{"formula": "β-Si3N4(0001) slab capped with 6.0 NH2/nm² and 6.0 NH/nm²", "case": "etch step (*N)2(*NH)SiBr + HF(g) → (*N)2SiBrF···*NH2 (HF adding across the Si-N back bond (to *NH)), 1.50 nm² cell", "xc": "r2SCAN+rVV10", "remark": "this method missed its lab check on barriers; a higher saddle may lie on the way", "E_act (adsorbed reactants → TS) [eV]": 1.46, "E(TS) − E(separated reactants) [eV]": 0.73}
{"formula": "asymmetric 61.9° grain boundary (1 -5 5)/(-7 -1 1) (Σ17) in fcc Cu", "xc": "PBEsol", "remark": "not checked against measurements", "grain-boundary energy γGB [J m⁻²]": 0.67}